interstitial Ga near the a-Al2O3/a-InGaZn4O7 interface (4.6 Å into the amorphous Al2O3 from interface 2, bonded to 4 O at charge +3, bonded to 1 O at charge +1) was studied in r2SCAN (remark: one site in one model; shallow levels aren't counted; includes a wider rearrangement of the stack; the defect moves or rebonds away from this site; its depth differs with its charge), where its Fermi-level-independent charge state in the band gap of amorphous InGaZn4O7 equals 3 e.